First-principles data

When tetragonal TiCuAg₂ in P4/nmm is calculated with r2SCAN, the net magnetic moment μ is 0.00 μ_B/atom.

We ran r²SCAN+rVV10 on orthorhombic Ca₃BiI₃ in Pmmm and found that its formation energy from the elements is -1.59 eV atom⁻¹.

When Hf(CO3)2 in P21/c is calculated with r2SCAN, the calculated density is 4.31 g/cm3, the ΔE vs. competing phases is 13 meV atom⁻¹ and the E_coh per atom is 6.46 eV atom⁻¹.

When the (001) surface of Ti2Fe4AlSb in P4/mmm (no spin) is calculated with r2SCAN (remark: may be polar), the γ_surf is 2.88 J/m².

We ran r2SCAN on monoclinic LaAl₄C₃N(201) in C2/m (remark: on (201), C next to La, H to C and La) and found that its r²SCAN barrier height Eb for dissociative chemisorption of gaseous CH₄ is 0.58 eV, its energy barrier for CH₄ dissociation from the molecularly adsorbed state (r²SCAN) is 0.76 eV and its DFT-r2SCAN transition-state energy for bond cleavage in CH₄ is 0.58 eV.

When orthorhombic CsGa₂RuO₆ in Cmcm is calculated with r²SCAN+rVV10, the shear modulus G is 29 GPa and the modulus of elasticity is 76 GPa.

We ran r2SCAN on orthorhombic KCaSbO₄ in Pbcn and found that its average volume per atom is 14.8 A^3/atom.

When rhombohedral ZrWC₂(101̄4) in R3̄m is calculated with r2SCAN, the WF is 3.40 eV.

When monoclinic CsNaSnSi₅As₆ in P2₁/m is calculated with r2SCAN, the net magnetic moment μ is 0.00 μ_B/atom.

We ran r2SCAN on hexagonal Zr₃N₂F₆(213̄0) in P6̄2m and found that its γ_surf is 0.94 J/m².

We ran r2SCAN on hexagonal FeB₃ in P6̄m2 and found that its average volume per atom is 7.4 A^3/atom.

We ran r2SCAN on orthorhombic Cs₂Cd₃S₄ in Ibam and found that its shear modulus G is 12 GPa and its modulus of elasticity is 31 GPa.